CsRbPbCd2Se4 (space group Cm) by HSE06 hybrid DFT → mean electron effective mass 0.45 electron masses
Nb6RhAu (space group Pm-3), point defect Zr_Nb, 1/24 substitution by DFT (PBEsol) → substitution energy -0.2 eV
HfTiSe4 (space group Imma) by MACE-MPA-0 (machine-learned potential) → formation energy -1.2 eV per atom
In2PbCl2Br2 (space group P-1), point defect Ga_Pb, 1/5 substitution by r2SCAN+rVV10 (remark: doubtful) → computed widest gap near the Fermi level 1.069 eV